{"formula": "double perovskite La2NiPtO6", "case": "(010) slab, 5.7 Å slab", "xc": "DFT (r2SCAN)", "EA [eV]": 5.17}
{"formula": "Ge2STe", "case": "sheet", "xc": "DFT (r2SCAN)", "remark": "doubtful", "EA [eV]": 3.51}